Simulation summary

When SrFeP2O7 [P21/c] (at 600 K) is calculated with r2SCAN+U, the a-axis phonon thermal conductivity κ_ph is 1.5 W m-1 K-1, the b-direction phonon thermal conductivity k_ph is 1.5 W m-1 K-1 and the phonon thermal conductivity parallel to c is 1.2 W m-1 K-1.